First-principles data

At the HSE06 level, YScZnIn in F4̄3m shows a calculated band gap of 0.0 eV.
At the r2SCAN+SOC level, the (010) surface of LaZn2GaGe in Imm2 (8.6 Å film) shows a calculated band gap of 0.0 eV.
At the GW (G0W0 from r2SCAN) level, a (112̄0)-oriented surface of AlBN₂ in R3m (film thickness 7.1 Å) shows a calculated band gap of 4.2 eV.
According to HSE06, a (110)-oriented surface of Ag₄CuZn₅ in P4/mmm (film thickness 4.2 Å) has a calculated band gap of 0.0 eV.
According to r2SCAN, a (110) film of Cs2LiFeCl6 (about 14 Å thick) (remark: not the ground state) has a calculated band gap of 1.2 eV.
At the PBEsol level, a (101̄0)-oriented surface of Sc₃NiAl₃Si₂ in P6̄2m (film thickness 5.7 Å) shows a calculated band gap of 0.0 eV.
Experimentally, Au (phase not stated) has a band gap of 0 eV (a metal, no gap). At the HISS level, bcc Au shows a calculated band gap of 0.0 eV.
At the HSE12s level, a (112̄0)-oriented surface of CsYSnCl₆ in P312 (film thickness 10.8 Å) shows a calculated band gap of 4.7 eV.
At the PBEsol+DMFT level, Li₂Ta₅NbO₁₆ in Pc shows a calculated band gap of 4.8 eV.
According to PBEsol, Ta₁₁Nb in Cmmm has a calculated band gap of 0.0 eV.
According to PBEsol, a (010) thin film of Sc₃In₂Se₆ (≈12-Å-thick layer with the outermost In substituted by Al, indices in the ordered crystal's lattice basis) has a calculated band gap of 0.0 eV.
At the HSEsol level, the (10-11) surface of HfCu2 in P6/mmm (6.7 Å film) shows a calculated band gap of 0.0 eV.
At the HSE06 level, a (101̄1)-oriented surface of TaCo₆Ge₆ in P6/mmm (film thickness 7.5 Å) shows a calculated band gap of 0.0 eV.
At the HSE06+D3(BJ) level, a two-dimensional (2D) nanosheet of In₂Sb₂Se₃Te₃ in P1 (thickness of 2 layers) shows a calculated band gap of 0.0 eV.
At the r2SCAN level, Ba2Mn2AlIn5 in I4/mmm (remark: not the ground state) shows a calculated band gap of 0.0 eV.
At the LDA level, the (110) surface of Al2NP in Pmc21 (15.1 Å film) shows a calculated band gap of 1.3 eV.